First-principles data

crystal  symmetry  case  functional  remark  E<sub>surf</sub> [J/m2]
Hf4CN  Cmmm  (010) surface, 15.1 Å film  DFT-PBEsol  -  2.34
monoclinic Bi<sub>4</sub>PO<sub>4</sub>Cl (010)  C2/m, #12  5.7-Å-thick slab  vdW-DF-C09  doubtful: it includes the strain energy of another functional's geometry  0.93